First-principles data

HSE06 hybrid DFT run on VCu3TeS3 (0001) in R3m, V termination above Te, from the bulk band edges finished: ionization energy = 4.3 eV
r2SCAN with HSE06 band edges run on Zr3La4O12 in P1, interstitial hydrogen (H_i), at the defect's most favorable μ limit finished: ΔHf (EF = E_VBM + Eg/2) = 0.33 eV
r2SCAN meta-GGA run on PdSrF4 (100) in I4/mcm, 2 F termination above SrPd, from the bulk band edges finished: ionization energy = 6.5 eV
HSE06 hybrid DFT run on hexagonal BN, interstitial sulfur diffusion, q = 0 finished: migration barrier within the (0 0 1) plane = 0.14 eV
r2SCAN meta-GGA run on NiTaB (100) in Cmcm, NiTaB termination above NiTaB finished: work function φ = 4.6 eV
r2SCAN with HSE06 band edges run on ordered ZnGe0.5Si0.5N2 in I-4, missing nitrogen atom (VN) finished: triple donor level (3+/2+) above Ev = 0.59 eV, triple donor level (3+/2+) below Ec = 3.41 eV, double donor level (2+/+) above Ev = 0.62 eV, double donor level (2+/+) below Ec = 3.38 eV, donor level (+/0) above Ev = 3.13 eV, donor level (+/0) below Ec = 0.87 eV
r2SCAN+rVV10 with HSE06 band edges run on MoW2Se6 in P-6m2, missing selenium atom (VSe), Wyckoff position 2h (1/3, 2/3, 0.41) (remark: further charges may be stable) finished: unpaired electron count at charge 0 = 0.00, unpaired electron count at charge -1 = 1
HSE06 hybrid DFT run on bixbyite In2O3, interstitial argon diffusion, q = 0 finished: 3D migration barrier = 2.48 eV